P diffusion along the Σ13 (31-40)[0001] symmetric tilt grain boundary in hcp Ru was studied in r²SCAN (remark: this method missed its lab check), where its energy difference between substitutional P and the most stable state of P there equals 0.00 eV, its relative energy of the substitutional P–vacancy pair on Ru sites, referenced to the most stable P state there equals 1.08 eV and its energy difference between the P interstitial or interstitialcy and the most stable state of P there equals 0.81 eV.

P diffusion along the coincidence interface of Rh(111) with N-terminated WC-type TaN(0001) (matched at 16:13 surface cells, rotated by 13.9°, TaN strained by 1.5% and 1.5%) was studied in RPBE (remark: the same calculation in r2SCAN missed its lab check; an idealized interface), where its energy difference between substitutional P and the most stable state of P there equals 0.03 eV and its relative energy of the substitutional P–vacancy pair on Rh sites, referenced to the most stable P state there equals 0.00 eV.